Simulation summary

transition-state theory on optB88-vdW//r2SCAN+rVV10 gives the reaction [C6H17N2Si]* + Mo(CO)6 → [C6H17N2Si]Mo(CO)5* + CO at a full inhibitor layer of bis(dimethylamino)dimethylsilane (bound by SiMe2(NMe2)2 → SiC6H17N2* + ½ H2; 2.0 per nm²) on clean Mo(110) (1.54 nm² supercell, gas pressure 10 Pa) (remark: not checked against measurements; an unconfirmed saddle; other bonds change too; with estimated vibrations) a log10 of the net rate per site in s⁻¹, ignoring competing reactions (150 °C) of -18.9, a log10 of the net rate per site in s⁻¹, ignoring competing reactions (250 °C) of -15.7 and a log10 of the net rate per site in s⁻¹, ignoring competing reactions (350 °C) of -13.5.